crystal & system & functional & remark & result \\
\hline
nitrogen substituting for oxygen in amorphous InGaZnO$_{4}$ generated with a cooling rate of 3 K/ps & parent site O, CN = 4: Zn 1.98 Å, In 2.15 Å, In 2.17 Å, In 2.19 Å, Fermi level: CBM, references: ½N$_{2}$, ½O$_{2}$ & HSE06 (relaxed in HSE06) & a learned potential made the glass; not checked against measurements, and a related check on crystals missed; one site in one model & E$_{form}$, charge state +1 6.18 eV; E$_{form}$, charge state 0 5.18 eV; E$_{form}$, charge state -1 4.18 eV \\
O-site F dopant in amorphous InGaZnO (In/Ga/Zn = 1/1/2) & for E$_{F}$ at the conduction band minimum and ½F$_{2}$ and ½O$_{2}$ reservoirs, at the oxygen site formerly bound to gallium at 1.86 and 1.88 Å and zinc at 1.99 Å & DD-PBE0 & a learned potential made the glass; not checked against measurements; one site in one model; the ion has left its site, so it's more like an interstitial near a neutral vacancy; includes a lasting rearrangement of the glass & E$_{form}$, charge state -1 0.08 eV \\
MoO(CH2CHCHCH2) adsorbed on Mo(110) & - & rev-vdW-DF2 & this method missed its lab check; close to its periodic image, so may depend on the cell's size & ΔE$_{form}$ (ref. Mo(s), CH$_{4}$(g), H$_{2}$O(g), H$_{2}$(g)) 1.12 eV \\
interstitial O in amorphous In-Ga-Zn oxide (In:Ga:Zn = 10:1:1) & at a site where it rests at charge 0 as a peroxide ion, with O bonded to In at 2.24 Å, Ga at 2.26 Å, In at 2.27 Å, and O bonded to In at 2.14 Å, In at 2.29 Å, Fermi level at the conduction band minimum, against ½O2 & DD-PBE0 & a learned potential made the glass; not checked against measurements, and a related check on crystals missed; a single hole may be bound too weakly; one site in one model & E$_{form}$, charge state -1 0.53 eV \\